DFT results

r2SCAN+rVV10 gives the reaction O(surface) + 1/2 S2(g) → S(surface) + 1/2 O2(g) on initially bare rutile GeO2(110), after replacing 5.6 O per nm² by S (1.07 nm² surface cell) (remark: not checked against measurements; a rebuilt layer, which a real surface needn't reach; sensitive to the slab's thickness) a coverage-averaged reaction energy, 0 → this coverage of 1.74 eV. r2SCAN gives Hf on Al's site next to Hf on Al's site in alpha-Al2O3 in R-3c (in its lowest form at each charge) (remark: not checked against measurements) a ΔV_rel (q = -1, EF = EV) of 25.3 Å^3 and a defect relaxation volume in charge state -1 at EF = E_CBM of 17.3 Å^3. PBEsol predicts that a palladium dopant on a carbon site (PdC) in 4H-CSi in P63mc, no. 186 (4H structure, h site of the C sublattice, charge-neutral defect) (remark: from a small supercell, whose images affect the defect strongly) has a separation between the palladium atom and each of its 4 nearest silicon atoms of 2.26 Å and a harmonic palladium–silicon stretch constant for the 4 closest silicon atoms of 11.0 eV/Å². rev-vdW-DF2 predicts that the Ga_Si defect 5.0 Å beneath the Ni/Si-terminated (010) surface of NiSi (lattice parameters b < a < c) (remark: this method missed its lab check on pure metals) has a substitutional incorporation energy (Ga source: gaseous GaH3 minus 3/2 H2, Si sink: crystalline Si) of -1.20 eV.